Calculated properties

ScZn₁₁ [I4₁/amd]
functional: r2SCAN
L*: 86
CIELAB red-green coordinate a*: -2
CIELAB yellow-blue coordinate b*: -1
CIELAB chroma C*: 2

IrTi [Amm2]
functional: r2SCAN
L*: 78
CIELAB red-green coordinate a*: 1
CIELAB yellow-blue coordinate b*: 0.00
CIELAB chroma C*: 1

AgOSc₂Zr [P4/mmm]
functional: r2SCAN
L*: 77
CIELAB red-green coordinate a*: -3
CIELAB yellow-blue coordinate b*: -3
CIELAB chroma C*: 4

Au₈Cu₄Y [I4/mmm]
functional: r2SCAN
L*: 82
CIELAB red-green coordinate a*: 7
CIELAB yellow-blue coordinate b*: 8
CIELAB chroma C*: 11

Al₂CaMgPd₂ [P-3m1]
functional: r2SCAN
L*: 90
CIELAB red-green coordinate a*: -10
CIELAB yellow-blue coordinate b*: 35
CIELAB chroma C*: 36

Cu₅RuY₆ [Cmmm]
functional: r2SCAN
L*: 73
CIELAB red-green coordinate a*: 1
CIELAB yellow-blue coordinate b*: 4
CIELAB chroma C*: 4

Ni₂PPt [Cmcm]
functional: r2SCAN
L*: 76
CIELAB red-green coordinate a*: 3
CIELAB yellow-blue coordinate b*: 6
CIELAB chroma C*: 7

AlCuHf [P-62m]
functional: r2SCAN
L*: 79
CIELAB red-green coordinate a*: -1
CIELAB yellow-blue coordinate b*: -2
CIELAB chroma C*: 2

Pd₈W [I4/mmm]
functional: r2SCAN
L*: 86
CIELAB red-green coordinate a*: 0.00
CIELAB yellow-blue coordinate b*: -2
CIELAB chroma C*: 2

Y4PdPt2 [R-3m]
functional: r2SCAN
L*: 73
CIELAB red-green coordinate a*: 3
CIELAB yellow-blue coordinate b*: 16
CIELAB chroma C*: 16

CaLa₃Rh [Pm-3m]
functional: r2SCAN
L*: 78
CIELAB red-green coordinate a*: 1
CIELAB yellow-blue coordinate b*: 2
CIELAB chroma C*: 2

BaMg₅Pd₂ [Immm]
functional: r2SCAN
L*: 89
CIELAB red-green coordinate a*: -1
CIELAB yellow-blue coordinate b*: 8
CIELAB chroma C*: 8

Ge₂InY₂ [Cmmm]
functional: r2SCAN
L*: 80
CIELAB red-green coordinate a*: 1
CIELAB yellow-blue coordinate b*: 6
CIELAB chroma C*: 6

Ba₂PSb₂Sc₂ [I4/mmm]
functional: r2SCAN+rVV10
L*: 68
CIELAB red-green coordinate a*: 0.00
CIELAB yellow-blue coordinate b*: -2
CIELAB chroma C*: 2

La4MgZn2Al [R-3m]
functional: r2SCAN
L*: 83
CIELAB red-green coordinate a*: -5
CIELAB yellow-blue coordinate b*: 4
CIELAB chroma C*: 6

CoGa₃Ru₂ [P4/mmm]
functional: r2SCAN
L*: 71
CIELAB red-green coordinate a*: 6
CIELAB yellow-blue coordinate b*: 0.00
CIELAB chroma C*: 6

Cu₂Hf₃Zn₄ [C2/m]
functional: r2SCAN
L*: 77
CIELAB red-green coordinate a*: 1
CIELAB yellow-blue coordinate b*: 9
CIELAB chroma C*: 9

Al4Si [I4/m]
functional: r2SCAN
L*: 95
CIELAB red-green coordinate a*: 0.00
CIELAB yellow-blue coordinate b*: -1
CIELAB chroma C*: 1

DyCd3 [Cmcm]
functional: r2SCAN
L*: 81
CIELAB red-green coordinate a*: 1
CIELAB yellow-blue coordinate b*: 6
CIELAB chroma C*: 6

MgScSe₂ [P-3m1]
functional: r2SCAN
L*: 33
CIELAB red-green coordinate a*: 4
CIELAB yellow-blue coordinate b*: -20
CIELAB chroma C*: 20

Hf₃Re₂Tl [P4/mmm]
functional: r2SCAN
L*: 78
CIELAB red-green coordinate a*: -2
CIELAB yellow-blue coordinate b*: -2
CIELAB chroma C*: 3

S₃Sc₄Se [Pm-3m]
functional: r2SCAN
L*: 83
CIELAB red-green coordinate a*: -6
CIELAB yellow-blue coordinate b*: 51
CIELAB chroma C*: 51

InLa₂Pd₄Zn₃ [P-4m2]
functional: r2SCAN
L*: 80
CIELAB red-green coordinate a*: 0.00
CIELAB yellow-blue coordinate b*: 7
CIELAB chroma C*: 7

AlSiZr [Cmcm]
functional: r2SCAN
L*: 78
CIELAB red-green coordinate a*: 0.00
CIELAB yellow-blue coordinate b*: 2
CIELAB chroma C*: 2